WC gives CaTlInBr₂Cl₂ in Cm (remark: doubtful: it includes the strain energy of another functional's geometry) an energy of mixing from CaTlInBr4 and CaTlInCl4 in the Cm structure of 2.569 meV/atom.